Ba₂CaNbS₆ (space group C2/m) by DFT-r2SCAN => energy of formation -1.77 eV per atom
HfO₆VW (space group P312) by DFT-r2SCAN (remark: not the ground state) => energy of formation -2.78 eV per atom
Au₆NbTa₂ (space group R3̄m) by LAK (remark: doubtful: it includes the strain energy of another functional's geometry) => energy of formation 0.08 eV per atom
Ga2SSe2 (space group Imm2) by vdW-DF3-opt1 (remark: doubtful: it includes the strain energy of another functional's geometry) => energy of formation -0.61 eV per atom
KCuSe (space group Cmcm) by r2SCAN+D3(BJ)-ATM => energy of formation -0.74 eV per atom
Li₂NbO₆Ta (space group Amm2) by revTPSS => energy of formation -2.38 eV per atom
InNaSe₂ (space group P3̄m1) by DFT-r2SCAN => energy of formation -1.00 eV per atom
Pd₃PtSn₄ (space group Pm) by DFT-PBEsol => energy of formation -0.57 eV per atom
Mo₄PtRh₃ (space group Cmm2) by optB86b-vdW => energy of formation -0.26 eV per atom
Ta2CSb (space group P63/mmc) by mBEEF => energy of formation -0.31 eV per atom
AgPtSbZn (space group F4̄3m) by vdW-DF3-opt2 => energy of formation 0.06 eV per atom
As₂K₂Si (space group Ibam) by r2SCAN+D3(BJ) (remark: doubtful: it includes the strain energy of another functional's geometry) => energy of formation -0.59 eV per atom
BiCa₂I (space group R3̄m) by DFT-r2SCAN => energy of formation -1.42 eV per atom
InO₆Rb₃Tl₂ (space group C2/m) by r2SCAN+D3(BJ)-ATM => energy of formation -1.37 eV per atom
AgAlBaMg₂ (space group I4mm) by DFT-HSE06 => energy of formation -0.17 eV per atom
S₄SeTeY₄ (space group C2/m) by PET-OMat-S (machine-learned potential) => energy of formation -1.96 eV per atom